At the transition-state theory on optB88-vdW//r2SCAN+rVV10 (no better than guessing on published processes) level, the initial uptake of isopropoxodimethylaluminium after the inhibitor bis(dimethylamino)dimethylsilane (100 Pa; a layer with a one-molecule gap in each cell wherever it stays) on Cu(111) (clean) vs. a-SiO2 (4.1 OH nm⁻²) (precursor gas at 10 Pa) (remark: r2SCAN+rVV10 missed its lab check on sticking probabilities; first steps on ideal surfaces, not a film's selectivity; one patch of a glass that a learned potential made; the limits are for a further step that takes 1 s or no time; the reference surface relaxed to a lower form; the slab has a lower form; this approach missed its lab check on selectivity; uptake on Cu(111) may be too high; uptake on SiO2 may be too high) shows a lower bound on the uptake rate on Cu(111) relative to that on SiO2 at 350 °C, as log10 of -1.1 and an upper bound on log10 of the uptake-rate ratio, Cu(111) to SiO2, at 350 °C of 0.0.